* LiAgAl2S4 (space group I-4, No. 82), neutral interstitial Al, 32-atom simulation cell: DFT (r2SCAN) largest atomic shift in the host crystal 2.044 Å
* RbMgBiCl6 (space group P312, No. 149), neutral H interstitial, 27-atom simulation cell: DFT (r2SCAN) largest atomic shift in the host crystal 0.876 Å
* BaHAt (space group P4/nmm, No. 129), neutral interstitial Ba, 24-atom simulation cell: DFT (r2SCAN) largest atomic shift in the host crystal 0.476 Å
* Y2Ir4GeSi3 (space group P-4m2), neutral Si interstitial, 30-atom cell: DFT (r2SCAN) largest atomic shift in the host crystal 0.496 Å
* KCu4S3 (space group P4/mmm, No. 123), neutral interstitial S, 32-atom simulation cell: DFT-PBEsol largest atomic shift in the host crystal 0.980 Å
* CdFe2O4 (space group I41/amd), neutral F interstitial, 28-atom cell: DFT (r2SCAN) largest atomic shift in the host crystal 0.891 Å
* Ta2MoAlN2 (space group P2_1/m, No. 11), neutral Mo vacancy defect, 24-atom simulation cell: DFT (r2SCAN) largest atomic shift in the host crystal 0.265 Å
* V3Pd2 (space group I4/mmm, No. 139), neutral C interstitial, 25-atom simulation cell: DFT (r2SCAN) largest atomic shift in the host crystal 0.413 Å
* KNaTeBr6 (space group P312), neutral K interstitial, 27-atom cell: DFT (r2SCAN) largest atomic shift in the host crystal 2.518 Å
* AuCu2 (space group P63/mmc), neutral Cu vacancy (12-fold site), 36-atom cell: DFT (r2SCAN) largest atomic shift in the host crystal 0.207 Å
* Rb3BiF6 (space group R3, No. 146), neutral F vacancy defect (site 2 of 2), 30-atom simulation cell: DFT (r2SCAN) largest atomic shift in the host crystal 0.953 Å
* MgAu5Bi (space group P4/mmm, No. 123), neutral interstitial Au, 28-atom simulation cell: DFT (r2SCAN) largest atomic shift in the host crystal 0.193 Å
* Ta4CoAl (space group P4/mcc, No. 124), neutral Ta vacancy defect, 24-atom simulation cell: DFT (r2SCAN) largest atomic shift in the host crystal 0.411 Å
* BaYSe2F (space group P4/mmm, No. 123), neutral O interstitial, 30-atom simulation cell: DFT (r2SCAN) largest atomic shift in the host crystal 0.708 Å
* Tl2InBiBr6 (space group R3), neutral H interstitial, 30-atom cell: DFT-PBEsol largest atomic shift in the host crystal 1.826 Å
* Ta2VPd9 (space group P4/mmm, No. 123), neutral N interstitial, 24-atom simulation cell: DFT (r2SCAN) (remark: not the ground state) largest atomic shift in the host crystal 0.257 Å